Simulation summary

[GW (G0W0@PBE)] hexagonal H2CdO2, +0.5% biaxial strain in the (0001) plane: theoretical smallest direct gap = 3.978 eV
[HSE06@PBE] wurtzite-derived zinc silicon nitride, +0.75% uniaxial strain along [100]: theoretical smallest direct gap = 5.210 eV
[HSE06@PBE] Bi5SbSe4Te5 [Cm]: theoretical smallest direct gap = 0.354 eV
[DFT (LDA)] La3NbO7 [Cmcm], +2.4% uniaxial strain along [100], other dimensions held: theoretical smallest direct gap = 3.033 eV
[DFT-PBEsol] Pb3ZrTi2O9 [Pm], +2.25% biaxial strain in the (001) plane, other dimensions held: theoretical smallest direct gap = 2.234 eV
[DFT-HSE06] ordered In0.5Al0.5N [P-4m2]: theoretical smallest direct gap = 2.258 eV; vs lab value: In0.5Al0.5N (alloy, wurtzite, P63mc): optical gap 2.56 eV (film, sputtered on sapphire, degenerate n-type 10^20-10^21 cm-3, Burstein-Moss shifted)
[HSE06@PBE] Na2Mg2CS [P4mm], +1.5% biaxial strain in the (001) plane, other dimensions held: theoretical smallest direct gap = 1.522 eV
[HSE06@PBE] In2B2AlP5 [Cm] (remark: doubtful: the step to a band edge, which was taken from another method's bands, may not hold here): theoretical smallest direct gap = 0.990 eV